Formula & Symmetry & Case & Theory & Remark & Surface energy [J/m2] \\
\hline
Ba2AuN & R-3m & (11-20) surface, 18.0 Å film & WC & doubtful: it includes the strain energy of another functional's geometry & 0.69 \\
GaAl$_{4}$P$_{4}$As & Imm2 & (100)-oriented surface, film 5.8 angstroms in thickness & r2SCAN & - & 1.05 \\
vanadium dioxide & I4/m & (100)-oriented surface, film 5.0 angstroms in thickness & r2SCAN & - & 0.55 \\
CoPt$_{3}$ & Pm$\bar{3}$m & (111)-oriented surface, film 8.8 angstroms in thickness & PET-OMat-S (machine-learned potential) & - & 1.57 \\
Ti2NbAl5 & I4/mmm & (100) surface, 9.8 Å film & r2SCAN & - & 1.79 \\
LaRhAsF & P4/nmm & (101)-oriented surface, film 10.9 angstroms in thickness & PBEsol & - & 1.03 \\
Ti$_{5}$In$_{2}$Sn & I4/mmm & (100)-oriented surface, film 6.2 angstroms in thickness & r2SCAN & - & 1.57 \\
Ti$_{3}$Mo & Imma & (110)-oriented surface, film 9.0 angstroms in thickness & EAM (force field) & doubtful & 1.52 \\
iron metagermanate clinopyroxene & C2/c & (001)-oriented surface, film 10.0 angstroms in thickness & vdW-DF & doubtful: it includes the strain energy of another functional's geometry & 1.07 \\
Hf$_{3}$RhPd$_{2}$Al$_{3}$ & P$\bar{6}$2m & (10$\bar{1}$0)-oriented surface, film 6.2 angstroms in thickness & PBEsol & - & 2.21 \\
ordered Ga$_{0.75}$Al$_{0.25}$N & Cm & (010)-oriented surface, film 4.7 angstroms in thickness & PET-OMat-S (machine-learned potential) & - & 1.88 \\
IrCoGe$_{2}$ & Fm$\bar{3}$m & (110)-oriented surface, film 6.3 angstroms in thickness & HSE06 & doubtful: it includes the strain energy of another functional's geometry & 0.86 \\
MgZr2Ir3 & P4/mmm & (110) surface, 9.3 Å film & LDA & doubtful: it includes the strain energy of another functional's geometry & 1.96 \\
rubidium & I4/mmm & (001)-oriented surface, film 5.3 angstroms in thickness & MS1 & doubtful: it includes the strain energy of another functional's geometry & 0.09 \\
β-potassium borohydride & - & (100)-oriented surface, film 4.6 angstroms in thickness & HSE06 & - & 0.19 \\
CaAuAs & P63mc & (11-20) surface, 4.4 Å film & PET-OMAD-S (machine-learned potential) & - & 0.88 \\
ScNb$_{2}$B$_{6}$ & P6/mmm & (10$\bar{1}$0)-oriented surface, film 4.6 angstroms in thickness & r2SCAN+D3(BJ) & - & 4.25 \\
Pb$_{4}$SnSTe$_{4}$ & Cm & (010)-oriented surface, film 6.9 angstroms in thickness & PBEsol & - & 0.45 \\
Sc$_{3}$CP & Cmcm & (110)-oriented surface, film 6.6 angstroms in thickness & AM05 & doubtful: it includes the strain energy of another functional's geometry & 1.89 \\
InGa$_{3}$N$_{2}$As$_{2}$ & Cm & (010)-oriented surface, film 7.2 angstroms in thickness & LDA & doubtful: it includes the strain energy of another functional's geometry & 0.10 \\
AuCuIn4 & P4/mmm & (101) surface, 11.1 Å film & MACE-MPA-0 (machine-learned potential) & - & 0.52 \\
Fe$_{2}$Co$_{3}$ & R$\bar{3}$m & (0001)-oriented surface, film 12.1 angstroms in thickness & LDA & - & 3.24 \\
RhPt$_{2}$Cu$_{8}$ & C2/m & (001)-oriented surface, film 11.1 angstroms in thickness & MACE-MPA-0 (machine-learned potential) & - & 1.72 \\
Ag$_{8}$Sn$_{3}$ & C2/m & (100)-oriented surface, film 13.6 angstroms in thickness & LDA & doubtful: it includes the strain energy of another functional's geometry & 1.01 \\
LaBiO$_{3}$ & P2$_{1}$/c & (010)-oriented surface, film 12.7 angstroms in thickness & MACE-MPA-0 (machine-learned potential) & doubtful: the cells may differ in a second way, such as a distortion that only some of them made, so their differences needn't come from the stated change & 0.37 \\
Pt$_{5}$NiGe$_{3}$ & Amm2 & (010)-oriented surface, film 11.5 angstroms in thickness & PET-OMat-S (machine-learned potential) & - & 1.09 \\
InGeBr$_{3}$ & R$\bar{3}$ & (10$\bar{1}$0)-oriented surface, film 8.4 angstroms in thickness & HSE06 & doubtful: it includes the strain energy of another functional's geometry & 0.00 \\
Ba$_{2}$PtGa & R3m & (11$\bar{2}$0)-oriented surface, film 6.7 angstroms in thickness & HISS & doubtful: it includes the strain energy of another functional's geometry & 0.50 \\
ScPt$_{3}$Al$_{2}$ & P6$_{3}$/mmc & (10$\bar{1}$0)-oriented surface, film 7.4 angstroms in thickness & HSE12s & doubtful: it includes the strain energy of another functional's geometry & 2.08 \\
Rb$_{2}$NiS$_{2}$ & Immm & (100)-oriented surface, film 10.3 angstroms in thickness & PET-OMat-S (machine-learned potential) & - & 0.56 \\
ordered Mg$_{0.5}$Zn$_{0.5}$S & I$\bar{4}$2d & (110)-oriented surface, film 9.8 angstroms in thickness & r2SCAN & - & 0.61 \\
Sc$_{4}$Ru$_{2}$PdGa & R$\bar{3}$m & (11$\bar{2}$0)-oriented surface, film 4.5 angstroms in thickness & r2SCAN & - & 1.48 \\